## the reaction Ti(NH)Cl2* → TiCl2* + NH* on N/Ti-terminated TiN(100)
harmonic transition-state theory on r²SCAN+rVV10//rev-vdW-DF2 results
remark: the same calculation in rev-vdW-DF2 missed its lab check on barriers; the barrier may be too low, as DFT didn't follow the whole path
log10 k_fwd (s⁻¹) at 200 °C: -14.7
log10 k_fwd (s⁻¹) at 300 °C: -9.9
log10 k_fwd (s⁻¹) at 400 °C: -6.6
log10 of the backward rate constant in site⁻¹ s⁻¹ at 300 °C and unit coverages: 6.3

## monoclinic IGZO (P2/m, monoclinic), W(In)–V(Ga) center, Ga and Zn ordered in rows, charge +1, spin 1/2, on the In site with 6 O at a mean 2.19 Å, about C1 symmetry, nucleus: Ga with 5 O at 1.81 to 2.15 Å, 2.15 Å from the atom with the most spin
PBEsol on HSE06 geometries results
remark: not fully relaxed
nuclear quadrupole coupling constant (NQCC) of gallium-69: -14.1 MHz
N↑ − N↓ in the atom's Voronoi cell: -0.006 electrons